DFT results

Task: estimate the PET-OMAD-S (machine-learned potential) result for Na2ZnPbSeS3 (Cm).
Answer: V/N 26 A^3/atom

Q: What does PET-MAD-S 1.6 (machine-learned potential) give for Na3Ag2AuF6 (C2/m)?
A: The V/N is 15 A^3/atom.

Q: What does r2SCAN give for InCu4Ca (F-43m, no. 216)?
A: The K0 is 96 GPa.

Task: estimate the WC result for SrCa2I6 (P-62m, no. 189).
Answer: E_form -1.8 eV atom⁻¹

Task: estimate the r²SCAN+D3(BJ)-ATM result for Al3InPAs3 (Pmm2, no. 25) (-3% [010] uniaxial strain) (remark: without LO-TO splitting).
Answer: highest phonon wavenumber at q = 0 (without LO–TO splitting) 436 cm^-1

Task: estimate the MACE-MPA-0 (machine-learned potential) result for Zn2Mg2Sr (C2/m, no. 12).
Answer: isotropic shear modulus μ (Hill approximation) 17.36 GPa, Hill Young's modulus EH 43.98 GPa, isotropic Poisson ratio (VRH) 0.267, isotropic aggregate VP 3.954 km/s, polycrystalline shear wave velocity 2.230 km/s and Debye temperature ΘD from the average sound velocity 251.2 K

Task: estimate the r²SCAN+rVV10 result for Hf3Se2 (I4/mmm, no. 139).
Answer: E_form -1.1 eV atom⁻¹

Task: estimate the PBEsol result for Cs2GeCl4Br2 (I4/mmm).
Answer: lowest q = 0 optical phonon frequency ν_opt (minus sign if imaginary) 40.37 cm^-1, mean electronic dielectric constant ε∞ 3.234 and long-wavelength index of refraction (isotropic average) 1.798

Task: estimate the r2SCAN result for Cd2MgSeTe2 (Cm, no. 8).
Answer: lowest q = 0 optical phonon frequency ν_opt (minus sign if imaginary) 39.74 cm^-1, mean phonon thermal conductivity κph at a temperature of 300 K 4.689 W/m-K and lattice thermal conductivity (κxx + κyy + κzz)/3 at room temperature with one isotope per element 4.780 W/m-K

Q: What does MS-B86bl give for In7NSb6 (R3m, no. 160)?
A: The density of states N(E) averaged over approximately EF ± 0.4 eV is 0.141 states/eV per atom.

Q: What does PBEsol give for Pb4P2IBr (P2/m, no. 10)?
A: The E_form is -0.4 eV atom⁻¹.

Q: What does PET-OMat-S (machine-learned potential) give for Pt2MnMg (Pmmm, no. 47)?
A: The V/N is 15 A^3/atom.